First-principles data

Q: What does LDA give for monoclinic P21/c HfO₂ with 3.12% cation-site Ca doping and 1.56% of O sites vacant for charge compensation (epitaxially strained to the (001) plane of the polar phase at 0% biaxial strain, in its own lowest-energy orientation, single Hf₃₁CaO₆₃ SQS) (remark: not checked against measurements)?
A: The mean static permittivity (at fixed strain) is 17.2, the static permittivity normal to the film (at fixed strain, with its long axis along the film's normal and its twofold axis in the film's plane) is 14.5, the mean optical permittivity is 4.94, the lowest principal static permittivity (at fixed strain) is 14.2, the middle principal static permittivity (at fixed strain) is 18.4 and the highest principal static permittivity (at fixed strain) is 19.0.

Task: estimate the LDA result for polar orthorhombic (Pca21) Hf₀.₅Zr₀.₅O₂ ((101) thin film under 0% biaxial strain, one quasirandom Hf₁₆Zr₁₆O₆₄ supercell) (remark: not checked against measurements).
Answer: mean static permittivity (at fixed strain) 22.7, static permittivity normal to the film (at fixed strain) 21.7, mean optical permittivity 5.33, static permittivity along the long axis a (at fixed strain) 20.1, static permittivity along b (at fixed strain) 25.1 and static permittivity along the polar axis c (at fixed strain) 23.0

Task: estimate the LDA result for polar orthorhombic (Pca21) HfO₂ ((011) film, εxx = εyy = 0%) (remark: not checked against measurements).
Answer: mean static permittivity (at fixed strain) 21.1, static permittivity normal to the film (at fixed strain) 22.1, mean optical permittivity 5.16, static permittivity along the long axis a (at fixed strain) 19.0, static permittivity along b (at fixed strain) 23.5 and static permittivity along the polar axis c (at fixed strain) 20.8

Q: What does GGA-PBEsol give for monoclinic Hf₀.₅Zr₀.₅O₂ (P21/c) with uncompensated O vacancies on 3.12% of O sites (stress-free, Hf₁₆Zr₁₆O₆₂ SQS supercell, one configuration) (remark: not checked against measurements)?
A: The mean static permittivity (at fixed strain) is 19.8, the mean optical permittivity is 5.66, the lowest principal static permittivity (at fixed strain) is 16.2, the middle principal static permittivity (at fixed strain) is 20.3 and the highest principal static permittivity (at fixed strain) is 22.9.

Task: estimate the r2SCAN+rVV10 result for polar orthorhombic ZrO₂ (space group 29) with cation-site Sc at 6.25% and compensating O vacancies on 1.56% of the O sublattice (stress-free, Zr₃₀Sc₂O₆₃ SQS supercell, one configuration).
Answer: mean static permittivity (at fixed strain) 24.9, static permittivity along the long axis a (at fixed strain) 21.1, static permittivity along b (at fixed strain) 26.1 and static permittivity along the polar axis c (at fixed strain) 27.4

Q: What does r2SCAN+rVV10 with PBEsol's Born charges and ε∞ give for perovskite SrTiO₃ with 2 substitutional Nb_Ti and 1 V_Sr in 8 formula units (most favorable arrangement found, cell and ions relaxed, space group P2, pseudo-cubic axes with a ≤ b ≤ c, monodomain fixed-strain response at 0 K) (remark: this method missed its lab check; a very soft mode makes the permittivity uncertain along one axis; the cell is polar, so this may be a frozen ferroelectric's response; omits the quantum motion that keeps real SrTiO3 non-polar)?
A: The mean static permittivity is 262, the static permittivity along a is 345, the static permittivity along b is 360 and the static permittivity along c is 81.8.

Q: What does GGA-PBEsol give for Y- and Nb-codoped o-HfO₂ (Pca2₁), Y at 12.5% and Nb at 12.5% of the cation sublattice (stress-free, Hf₂₄Y₄Nb₄O₆₄ SQS supercell, one configuration)?
A: The mean static permittivity (at fixed strain) is 25.0, the static permittivity along the long axis a (at fixed strain) is 22.1, the static permittivity along b (at fixed strain) is 27.8 and the static permittivity along the polar axis c (at fixed strain) is 25.3.

Task: estimate the GGA-PBEsol result for Y- and Ta-codoped o-HfO₂ (Pca2₁), Y at 6.25% and Ta at 6.25% of the cation sublattice (stress-free, Hf₂₈Y₂Ta₂O₆₄ SQS supercell, one configuration).
Answer: mean static permittivity (at fixed strain) 23.0, static permittivity along the long axis a (at fixed strain) 20.5, static permittivity along b (at fixed strain) 25.6 and static permittivity along the polar axis c (at fixed strain) 22.9

Task: estimate the r²SCAN result for polar orthorhombic ZrO₂ (space group 29) with cation-site Sr at 3.12% and compensating O vacancies on 1.56% of the O sublattice ((001) thin film under -3% biaxial strain, one quasirandom Zr₃₁SrO₆₃ supercell) (remark: not checked against measurements).
Answer: mean static permittivity (at fixed strain) 23.6, static permittivity normal to the film (at fixed strain) 27.4, mean optical permittivity 4.99, static permittivity along the long axis a (at fixed strain) 20.0, static permittivity along b (at fixed strain) 23.3 and static permittivity along the polar axis c (at fixed strain) 27.4

Q: What does LDA give for t-ZrO₂ (space group P42/nmc) with 6.25% La on cation sites, 1.56% compensating V_O and 1.56% uncompensated V_O, each per O site (stress-free, Zr₃₀La₂O₆₂ SQS supercell, one configuration) (remark: the same calculation in r2SCAN+rVV10 missed its lab check)?
A: The mean static permittivity (at fixed strain) is 41.6, the lowest principal static permittivity (at fixed strain) is 22.9, the middle principal static permittivity (at fixed strain) is 46.8 and the highest principal static permittivity (at fixed strain) is 55.2.

Task: estimate the r2SCAN+rVV10 result for germanium-doped tetragonal-phase ZrO₂ (P42/nmc), doping level 6.25% of cation sites (epitaxially strained to the (001) plane of the polar phase at -2% biaxial strain, in its own lowest-energy orientation, single Zr₃₀Ge₂O₆₄ SQS) (remark: this method missed its lab check).
Answer: mean static permittivity (at fixed strain) 34.2, static permittivity normal to the film (at fixed strain, with its fourfold axis in the film's plane) 43.7, lowest principal static permittivity (at fixed strain) 19.6, middle principal static permittivity (at fixed strain) 39.4 and highest principal static permittivity (at fixed strain) 43.8

Q: What does r2SCAN+rVV10 give for monoclinic P21/c ZrO₂ with 6.25% cation-site Sc doping and 1.56% of O sites vacant for charge compensation (epitaxially strained to the (001) plane of the polar phase at +3% biaxial strain, in its own lowest-energy orientation, single Zr₃₀Sc₂O₆₃ SQS) (remark: not checked against measurements)?
A: The mean static permittivity (at fixed strain) is 19.8, the static permittivity normal to the film (at fixed strain, with its long axis in the film's plane and its twofold axis in the film's plane) is 21.4, the mean optical permittivity is 4.81, the lowest principal static permittivity (at fixed strain) is 17.0, the middle principal static permittivity (at fixed strain) is 20.7 and the highest principal static permittivity (at fixed strain) is 21.5.

Task: estimate the r2SCAN+rVV10 result for monoclinic P21/c ZrO₂ with 6.25% cation-site Sr doping and 3.12% of O sites vacant for charge compensation (epitaxially strained to the (001) plane of the polar phase at 0% biaxial strain, in its own lowest-energy orientation, single Zr₃₀Sr₂O₆₂ SQS) (remark: not checked against measurements).
Answer: mean static permittivity (at fixed strain) 20.0, static permittivity normal to the film (at fixed strain, with its long axis along the film's normal and its twofold axis in the film's plane) 17.0, mean optical permittivity 4.79, lowest principal static permittivity (at fixed strain) 16.9, middle principal static permittivity (at fixed strain) 21.2 and highest principal static permittivity (at fixed strain) 21.8

Q: What does LDA give for Hf₀.₅Zr₀.₅O₂:(V,N) in the polar Pca2₁ phase, 6.25% cation-site V and 3.12% anion-site N (stress-free, Hf₁₅Zr₁₅V₂O₆₂N₂ SQS supercell, one configuration)?
A: The mean static permittivity (at fixed strain) is 27.5, the static permittivity along the long axis a (at fixed strain) is 22.8, the static permittivity along b (at fixed strain) is 28.8 and the static permittivity along the polar axis c (at fixed strain) is 30.9.

Q: What does r2SCAN+rVV10 with PBEsol's Born charges and ε∞ give for a (001) superlattice of anatase TiO2 and GeO2 (1 and 1 cation planes in turn, stress-free, space group I-4m2, the ideal anatase cell's axes a ≤ b, single domain at 0 K and fixed strain) (remark: this method missed its lab check)?
A: The mean static permittivity is 16.8, the static permittivity normal to the layers is 12.9, the static permittivity along a is 18.7, the static permittivity along b is 18.7 and the static permittivity along c is 12.9.

Task: estimate the GGA-PBEsol result for V-doped m-ZrO₂ (space group P21/c), 12.5% V and 3.12% charge-compensating vacancies on the cation sites (stress-free, Zr₂₇V₄O₆₄ SQS supercell, one configuration).
Answer: mean static permittivity (at fixed strain) 22.7, lowest principal static permittivity (at fixed strain) 18.7, middle principal static permittivity (at fixed strain) 23.8 and highest principal static permittivity (at fixed strain) 25.5

Q: What does LDA give for tetragonal (P42/nmc) HfO2 with uncompensated vacancies on 3.12% of the O sites (clamped to the polar phase's (111) plane at 0% biaxial strain, in its own lowest orientation, Hf32O62 cell) (remark: the same calculation in r2SCAN+rVV10 missed its lab check; functionals disagree widely)?
A: The mean static permittivity (at fixed strain) is 59.3, the static permittivity normal to the film (at fixed strain, with its fourfold axis at about 55° to the film's normal) is 70.2, the lowest principal static permittivity (at fixed strain) is 18.7, the middle principal static permittivity (at fixed strain) is 60.1 and the highest principal static permittivity (at fixed strain) is 99.1.

Q: What does r²SCAN give for monoclinic P21/c HfO₂ with 12.5% cation-site Al doping and 3.12% of O sites vacant for charge compensation (epitaxially strained to the (111) plane of the polar phase at -2% biaxial strain, in its own lowest-energy orientation, single Hf₂₈Al₄O₆₂ SQS) (remark: not checked against measurements)?
A: The mean static permittivity (at fixed strain) is 18.8, the static permittivity normal to the film (at fixed strain, with its long axis at about 55° to the film's normal, its twofold axis at about 55° to the film's normal and the normal within its acute angle) is 18.3, the mean optical permittivity is 4.35, the lowest principal static permittivity (at fixed strain) is 14.0, the middle principal static permittivity (at fixed strain) is 19.2 and the highest principal static permittivity (at fixed strain) is 23.3.

Q: What does LDA give for the perovskite polymorph of CaZrO₃ (single-domain P21/c phase at 0 K, (111) thin film with +2% in-plane biaxial strain, axes apc ≤ bpc ≤ cpc, strain held fixed) (remark: not checked against measurements)?
A: The mean static permittivity is 41.6, the static permittivity normal to the film is 42.0, the static permittivity along a is 29.3, the static permittivity along b is 29.3 and the static permittivity along c is 66.1.

Q: What does r2SCAN+rVV10 give for (In, Nb) co-doped monoclinic Hf₀.₅Zr₀.₅O₂ (P21/c) with 12.5% In and 12.5% Nb on the cation sites (stress-free, Hf₁₂Zr₁₂In₄Nb₄O₆₄ SQS supercell, one configuration)?
A: The mean static permittivity (at fixed strain) is 20.0, the lowest principal static permittivity (at fixed strain) is 16.0, the middle principal static permittivity (at fixed strain) is 21.4 and the highest principal static permittivity (at fixed strain) is 22.6.

Task: estimate the LDA result for perovskite BaTiO3 ((001) film clamped to the lattice of SrVO3, space group P4mm, pseudocubic axes a ≤ b, single domain at 0 K and fixed strain) (remark: the same calculation in r2SCAN+rVV10 missed its lab check; the cell is polar, so this may be a frozen ferroelectric's response).
Answer: mean static permittivity 35.3, static permittivity normal to the film 18.2, static permittivity along a 43.9, static permittivity along b 43.9 and static permittivity along c 18.2

Task: estimate the GGA-PBEsol result for polar orthorhombic ZrO₂ (space group 29) with cation-site Ca at 3.12% and compensating O vacancies on 1.56% of the O sublattice ((111) thin film under -2% biaxial strain, one quasirandom Zr₃₁CaO₆₃ supercell) (remark: not checked against measurements).
Answer: mean static permittivity (at fixed strain) 25.7, static permittivity normal to the film (at fixed strain) 27.4, mean optical permittivity 5.44, static permittivity along the long axis a (at fixed strain) 21.5, static permittivity along b (at fixed strain) 26.5 and static permittivity along the polar axis c (at fixed strain) 29.0

Q: What does GGA-PBEsol give for Al-doped rutile TiO₂ with 2 Al replacing Ti and 1 O vacancy per 16 formula units (lowest arrangement found, (101) film strained 50% of the way to the lattice of IrO2, space group P1, the ideal rutile cell's axes, single domain at 0 K and fixed strain) (remark: the same calculation in r2SCAN+rVV10 missed its lab check; the rutile cell can't hold a distortion that may lower it; functionals give different space groups; for one orientation of the dopants; the cell is polar, so this may be a frozen ferroelectric's response; undoped rutile TiO2 comes out much too soft)?
A: The mean static permittivity is 203, the static permittivity normal to the film is 299, the static permittivity along a is 114, the static permittivity along b is 102 and the static permittivity along c is 394.

Task: estimate the LDA result for Sr- and Mo-codoped o-ZrO₂ (Pca2₁), Sr at 6.25% and Mo at 6.25% of the cation sublattice (stress-free, Zr₂₈Sr₂Mo₂O₆₄ SQS supercell, one configuration) (remark: functionals disagree widely).
Answer: mean static permittivity (at fixed strain) 28.7, static permittivity along the long axis a (at fixed strain) 23.3, static permittivity along b (at fixed strain) 30.9 and static permittivity along the polar axis c (at fixed strain) 32.1